Simulation summary

rhombohedral Al2Se3 [R3], substitutional Sb on the Se site (site 2 of 4), 1/24 substitution | TPSS (remark: doubtful: it includes the strain energy of another functional's geometry) | substitution energy 1.94 eV